Simulation summary

| crystal | system | functional | remark | result |
|---|---|---|---|---|
| structural model 3 of the Si(001)/SiO2 interface | Si dangling bond (backed by three Si, a model of the Pb1 centre) with added F near the interface, z = 1.1 Å into Si, with z = 0 at interface 1 | hybrid DFT (HSE06) | one site in one model; the site was built around H, so may be tight; a lower structure may be missing; not checked against measurements | binding energy with respect to atomic F (positive = exothermic binding), q = 0 → 0 5.34 eV; dissociation energy to release a free F atom with the Fermi level at the VBM of Si (positive if bound) 5.22 eV; binding energy relative to an isolated F atom with the Fermi level at Si midgap (positive = bound) 5.34 eV; E_bind (isolated F atom reference, EF = E_CBM(Si), > 0 if bound) 5.30 eV |
| CH3N(CH3)CHCH2 on the Ni/Si-terminated NiSi(010) surface (b < a < c setting) | - | optB88-vdW//rev-vdW-DF2 | the same calculation in rev-vdW-DF2 missed its lab check | Ead (negative = bound) -2.03 eV; E_form (ref. CH4(g), NH3(g), H2(g)) 2.34 eV |